Simulation summary

Crystal	Case	Method	Remark	Shortest intracluster Ir–Ir distance [Å]	Shortest distance to a surface F atom [Å]	Cluster charge by Bader (QTAIM) partitioning [e]	Total Hirshfeld spin moment of the cluster [μ_B]	Adhesion energy from a single-point free-cluster reference at the supported geometry (positive if bound) [eV]
Ir_4 cluster on α-cristobalite SiO₂(101) functionalized with F at 4.9 per nm²	most favorable lying-down configuration	r2SCAN+rVV10	the flat form isn't level	2.25	2.31	0.08	6.0	1.01